* tetragonal ordered Ba₀.₂₅Sr₀.₇₅S (P4/mmm, tetragonal), (1 1 0) facet, d_slab = 9.1 Å: DFT-r2SCAN IP 4.5 eV
* K2W2O7 (P21/c), (010) surface, 20.6 Å film: BEEF-vdW IP 5.7 eV
* trigonal In₆N₃PAs₂ (P31m, trigonal), (101̄0) facet, d_slab = 11.5 Å: N12 IP 4.4 eV
* rhombohedral GaF₃, (101̄0) facet, d_slab = 4.3 Å: DFT-r2SCAN (remark: doubtful: the cells may differ in a second way, such as a distortion that only some of them made, so their differences needn't come from the stated change) IP 10.5 eV
* BaAlSiF (P4/nmm), (101) surface, 11.5 Å film: SCAN+rVV10 IP 3.9 eV
* rhombohedral Mg₂Zn₃Se₄Te (R3m, rhombohedral), (112̄0) facet, d_slab = 6.2 Å: DFT-HSE06 IP 6.3 eV
* trigonal SrMg₂F₆ (P3̄1m, trigonal), (112̄0) facet, d_slab = 5.2 Å: DFT (LDA) IP 8.5 eV
* InGa3Se3S (Pm), sheet, 2 layers: rVV10 (remark: doubtful) IP 5.6 eV